First-principles data

We ran GGA-PBEsol on Sn$_{3}$Pt$_{3}$LaBa$_{2}$ [R32, #155] (remark: doubtful: the cell and its end members may not have kept one structure) and found that its mixing energy relative to BaPtSn and LaPtSn in the P$\bar{6}$m2 structure is 35.28 meV/atom.